DFT results

## isolated slab with 5 metal-atom layers built from bulk Fm-3m HfO2 in the (111) orientation, at -1.5% biaxial strain, bare, held to its symmetry
r²SCAN+rVV10 results
remark: not checked against measurements; keeps its phase only while its symmetry is held
tensile surface stress along the 7.02 Å in-plane lattice vector (compression negative): 6.31 N/m
surface stress perpendicular to the 7.02 Å cell edge (tensile positive): 6.30 N/m
unsigned shear surface stress along the cell's 7.02 Å side: 0.01 N/m